First-principles data

Compound & Case & Functional & Remark & Relative enthalpy at 298 K (vs. separated reactants) [kJ/mol] \\
\hline
the product complex of the gas-phase ligand exchange Pt(CH2CHCH2)2 + Al(CH3)3 → Pt(CH2CHCH2)(CH3) + Al(CH2CHCH2)(CH3)2 & singlet & r2SCAN-D4//ωB97X-D3(BJ) & not checked against measurements & -67.4 \\
reactant complex of the gas-phase ligand exchange TiCpCl3 + BH3 → TiHCpCl2 + BH2Cl & spin-zero state & r2SCAN-D4//ωB97X-D3(BJ) & not checked against measurements & -30.4 \\
gas-phase adduct of IrCl(CO)$_{3}$ with N$_{2}$H$_{4}$ preceding protonolysis to Ir(NH$_{2}$NH)(CO)$_{3}$ and HCl & spin-zero state & PW6B95-D3(BJ)//ωB97X-D3(BJ) & not checked against measurements & -22.5 \\
reactant-side complex (gas-phase protolysis, TiI4 + H2O2 → Ti(OOH)I3 + HI) & spin-zero state & r2SCAN-D4//ωB97X-D3(BJ) & not checked against measurements & -31.4 \\